First-principles data

The (100) surface of orthorhombic mercury(II) sulfide (HgS) (Pmn21) (3.8 Å slab) was studied in r2SCAN meta-GGA, where its optical absorption of the free-standing film at λ = 589 nm equals 1.289 % and its optical absorption of the free-standing film at λ = 193 nm equals 5.983 %.
A (100) film of Rb2AuCuTe2 (about 8 Å thick (on the ordered crystal's own axes), with K for the outermost Rb) was studied in r2SCAN meta-GGA (remark: doubtful), where its optical absorption of the free-standing film at λ = 589 nm equals 4.798 %.
Within GW (G₀W₀@r²SCAN), a (001)-oriented NaCl-type potassium bromide surface (16.4 Å slab) (remark: doubtful) is found to have an optical absorption of the free-standing film at λ = 589 nm of 0.000 % and an optical absorption of the free-standing film at λ = 193 nm of 0.000 %.
a (010)-oriented orthorhombic CsH2I surface (Pmmn) (11.1 Å slab) was studied in r2SCAN meta-GGA, where its optical absorption of the free-standing film at λ = 589 nm equals 0.000 % and its optical absorption of the free-standing film at λ = 193 nm equals 10.18 %.
Within GGA-PBEsol, a (110) film of GaN (about 8 Å thick) is found to have an optical absorption of the free-standing film at λ = 589 nm of 9.402 % and an optical absorption of the free-standing film at λ = 193 nm of 23.19 %.
Within r²SCAN+rVV10, a nanosheet of monoclinic HgPH3 (P21/m) (thickness of 2 layers) is found to have an optical absorption of the free-standing film at λ = 589 nm of 0.000 % and an optical absorption of the free-standing film at λ = 193 nm of 8.723 %.